UFe3B2 (P6/mmm) by PBEsol, harmonic → softest optical mode frequency at q = 0 in GGA-PBEsol (negative if unstable) 36 1/cm, highest Γ-point phonon frequency without LO-TO splitting (PBEsol) 704 1/cm, lowest phonon frequency at cell-doubling q-points (PBEsol, negative if imaginary) 37 1/cm, most negative imaginary-mode wavenumber calculated with the PBEsol functional (0 if none) -11 1/cm, ω_max (PBEsol phonons) 766 1/cm
TiIrGa (Pnma) by PBE, from the Fermi surface → mean plasma energy ħω_p 2.89 eV
AuScO2 (R-3m) by r2SCAN+rVV10 → heat of formation -2.46 eV atom⁻¹
Rh3SnH (Pm-3m) by DFT (PBEsol) → intrinsic coherence length ξ0 2586 nm, twice the first moment of the Eliashberg function α²F(ω) 325 meV², London penetration depth λL in the clean limit 56 nm, logarithmic average phonon frequency ω_log 18.7 meV